1. K8Ag8YBi7Cl40 [P-1, no. 2]: HSEsol net spin moment 0.00 Bohr magnetons per atom
2. MnTi2O4 [I41/a, no. 88]: r2SCAN+U+rVV10 (remark: the magnetic order is undecided) net spin moment 0.43 Bohr magnetons per atom
3. MgHf3O [Cmcm, no. 63]: r2SCAN meta-GGA net spin moment 0.00 Bohr magnetons per atom
4. Sr2As2S5 [Pca21, no. 29]: r2SCAN+rVV10 net spin moment 0.00 Bohr magnetons per atom
5. ZnBe2Te3 [Cc, no. 9]: optB86b-vdW net spin moment 0.00 Bohr magnetons per atom
6. GeTaTe6 [C2/m, no. 12]: r2SCAN+rVV10 net spin moment 0.00 Bohr magnetons per atom
7. PdRh2Nb4Se12 [C2/m]: r2SCAN+rVV10 net spin moment 0.00 Bohr magnetons per atom
8. CaGe(BO3)2 [R-3, no. 148]: r2SCAN meta-GGA net spin moment 0.00 Bohr magnetons per atom
9. K2NiO2 [I4/mmm, no. 139]: r2SCAN+U net spin moment 0.00 Bohr magnetons per atom
10. CoNi2B [Pnma, no. 62]: r2SCAN meta-GGA net spin moment 0.48 Bohr magnetons per atom
11. Ti2Ta3W [P-1, no. 2]: r2SCAN meta-GGA net spin moment 0.00 Bohr magnetons per atom
12. Hf3Co [Cmcm]: r2SCAN meta-GGA net spin moment 0.00 Bohr magnetons per atom
13. Bi16AuSc15S48 [R3, no. 146]: r2SCAN meta-GGA net spin moment 0.00 Bohr magnetons per atom
14. Ba8Bi4O3 [I4/mmm, no. 139]: r2SCAN+rVV10 net spin moment 0.00 Bohr magnetons per atom
15. Ta2NbCo9 [R-3m, no. 166]: r2SCAN meta-GGA net spin moment 0.47 Bohr magnetons per atom
16. MgHg2Te3 [Cc, no. 9]: r2SCAN meta-GGA net spin moment 0.00 Bohr magnetons per atom
17. Ca2Mg3Al [R-3m, no. 166]: r2SCAN+rVV10 net spin moment 0.00 Bohr magnetons per atom
18. ZrFeGe2 [Cmce, no. 64]: r2SCAN meta-GGA net spin moment 0.00 Bohr magnetons per atom
19. Pd7AgAs2 [I4/mmm, no. 139]: r2SCAN meta-GGA net spin moment 0.00 Bohr magnetons per atom
20. URh3B [Pm-3m]: r2SCAN meta-GGA net spin moment 0.43 Bohr magnetons per atom
21. rock-salt SnSe [Fm-3m]: r2SCAN meta-GGA net spin moment 0.00 Bohr magnetons per atom
22. MnZrI6 [P-31c, no. 163]: r2SCAN+rVV10 net spin moment 0.00 Bohr magnetons per atom
23. BaCaAlF7 [P2/c, no. 13]: r2SCAN meta-GGA net spin moment 0.00 Bohr magnetons per atom
24. SrSe2S [P-421m]: r2SCAN+rVV10 net spin moment 0.00 Bohr magnetons per atom
25. GaRu2O6 [P321, no. 150]: r2SCAN meta-GGA net spin moment 0.00 Bohr magnetons per atom
26. U2GaAl3 [R-3m, no. 166]: r2SCAN meta-GGA net spin moment 0.00 Bohr magnetons per atom
27. Ca15PbGe16O48 [Cm]: r2SCANh net spin moment 0.00 Bohr magnetons per atom
28. A15 Zr3Sn [Pm-3n]: r2SCAN meta-GGA net spin moment 0.25 Bohr magnetons per atom
29. InAsO3 [Pnma, no. 62]: HSE06 hybrid DFT net spin moment 0.00 Bohr magnetons per atom
30. Ag16In8B8SeS31 [P1, no. 1]: r2SCAN meta-GGA net spin moment 0.00 Bohr magnetons per atom
31. Mg2HfIn3 [Cmmm, no. 65]: r2SCAN meta-GGA net spin moment 0.00 Bohr magnetons per atom
32. RbTb2Ag3Te5 [Cmcm]: r2SCAN+rVV10 (remark: 4f moments left out) net spin moment 0.00 Bohr magnetons per atom